DFT results

| crystal | system | theory | remark | result |
|---|---|---|---|---|
| reaction NiCp2* → Ni(Cp)* + (Cp)* on Ni-terminated δ-Ni2Si(100) (axes b < a < c) | - | rev-vdW-DF2 | this method missed its lab check; DFT didn't follow the whole path; the saddle is mainly another motion than the bond's breaking | reaction barrier measured from the adsorbed reactant 0.64 eV; apparent activation energy relative to the gas-phase reactant -1.10 eV |
| reaction Ru(dmbd)(CO)3* → Ru(dmbd)(CO)2* + CO* on Ru(0001) precovered with 3.8 NH per nm² | 1.59 nm² cell, dmbd: 2,3-dimethylbutadiene | rev-vdW-DF2 | this method missed its lab check on clean surfaces' barriers | reaction barrier measured from the adsorbed reactant 0.27 eV; apparent activation energy relative to the gas-phase reactant -2.86 eV |
| MoOF₃* → MoOF₂* + F* on Mo(110) | - | r2SCAN+rVV10//rev-vdW-DF2 | the same calculation in rev-vdW-DF2 missed its lab check | reaction barrier measured from the adsorbed reactant 0.38 eV |
| the reaction cyclo[CCHCHCHCH]* → CHCHCHCHC* on Si-terminated ZrSi2(021) (axes c < a < b) | - | optB88-vdW//rev-vdW-DF2 | the same calculation in rev-vdW-DF2 missed its lab check | reaction barrier measured from the adsorbed reactant 0.98 eV |
| loss of one H atom from adsorbed CH₃CH(CH₃)NH₂ to the surface, forming CH₃CH(CH₃)NH* and H*, on Al-terminated CuAl₂(001) (θ phase) | - | optB88-vdW//rev-vdW-DF2 | the same calculation in rev-vdW-DF2 missed its lab check | reaction barrier measured from the adsorbed reactant 0.86 eV; apparent activation energy relative to the gas-phase reactant -0.36 eV |
| CO loss from RhCl(CO)* to give RhCl* and CO* on Rh(111) with a pre-existing adlayer of 6.0 CO per nm² | supercell area of 1.01 nm² | RPBE//rev-vdW-DF2 | only an estimate, as no saddle converged | reaction barrier measured from the adsorbed reactant 0.86 eV; transition-state destabilisation relative to the clean surface, both energies referenced to the gas (positive = less stable) 0.86 eV |
| surface reaction Al(N(CH₃)₂)3I(ads) → Al(N(CH₃)₂)2I(ads) + N(CH₃)₂(ads) on aluminum-terminated Al₃Ta(110) | - | RPBE//rev-vdW-DF2 | the barrier may be too low, as DFT didn't follow the whole path | reaction barrier measured from the adsorbed reactant 0.27 eV |
| surface reaction CH₃CHC(a) → CH₂CHC(a) + H(a) on the Si termination of hexagonal MoSi₂(10-11) | - | optB88-vdW//rev-vdW-DF2 | the same calculation in rev-vdW-DF2 missed its lab check; the surface itself rearranges | reaction barrier measured from the adsorbed reactant 1.45 eV |
| dissociation of CoO(acac)* into Co(acac)* and O* on Co(0001) | acac: acetylacetonate | optB88-vdW//rev-vdW-DF2 | the same calculation in rev-vdW-DF2 missed its lab check; the saddle has no imaginary mode on a rigid slab | reaction barrier measured from the adsorbed reactant 0.42 eV |
| splitting of adsorbed Si₃H₈ into adsorbed SiH₃SiHSiH₃ and one hydrogen adatom on Si-terminated CoSi₂(111) with silicon predeposited at an areal density of 16.1 atoms/nm² | supercell area of 1.12 nm² | optB88-vdW//rev-vdW-DF2 | the same calculation in rev-vdW-DF2 missed its lab check on clean surfaces' barriers | reaction barrier measured from the adsorbed reactant 0.59 eV; transition-state energy relative to the separately adsorbed products 1.56 eV; apparent activation energy relative to the gas-phase reactant 0.00 eV |
| reaction CH* → C* + H* on N-terminated ε-TaN(10-11) | - | r2SCAN+rVV10//rev-vdW-DF2 | the same calculation in rev-vdW-DF2 missed its lab check | reaction barrier measured from the adsorbed reactant 2.05 eV |
| AlH₃F* → AlH₃* + F* on W(110) | - | r2SCAN+rVV10//rev-vdW-DF2 | the same calculation in rev-vdW-DF2 missed its lab check | reaction barrier measured from the adsorbed reactant 1.16 eV |
| dissociation of adsorbed MoO₂NCl into adsorbed MoO₂Cl and N on Mo/N-terminated β-Mo₂N(001) | - | rev-vdW-DF2 | this method missed its lab check | reaction barrier measured from the adsorbed reactant 0.87 eV |
| CH₃CH₂CH* dissociation into CH₃CH₂C* and H* on the Si-terminated C49-TiSi₂(021) surface (a < c < b) | - | rev-vdW-DF2 | this method missed its lab check | reaction barrier measured from the adsorbed reactant 0.65 eV |
| CH₂NH* decomposition to CH₂* and NH* over the Si-terminated (210) facet of TiSi (lattice parameters ordered b < c < a) | - | optB88-vdW//rev-vdW-DF2 | the same calculation in rev-vdW-DF2 missed its lab check | reaction barrier measured from the adsorbed reactant 0.94 eV; apparent activation energy relative to the gas-phase reactant -0.67 eV |
| dissociation of adsorbed CH into C and H adatoms on the Si-terminated NiSi₂(111) surface | - | RPBE//rev-vdW-DF2 | - | reaction barrier measured from the adsorbed reactant 1.71 eV |
| bond-breaking step that turns adsorbed Ti(NH₃) into adsorbed Ti(NH₂) plus hydrogen adatom on N/Ti-terminated TiN(100) | - | rev-vdW-DF2 | this method missed its lab check; the barrier may be too low, as DFT didn't follow the whole path | reaction barrier measured from the adsorbed reactant 0.53 eV |
| CHCHCHCHCH* → CHCHCHCHC* + H* on Ir(111) | - | rev-vdW-DF2 | this method missed its lab check | reaction barrier measured from the adsorbed reactant 0.33 eV |
| reaction AlCpCl* → Al(Cp)* + Cl* on Al/Co-terminated CoAl(110) | - | RPBE//rev-vdW-DF2 | - | reaction barrier measured from the adsorbed reactant 1.18 eV |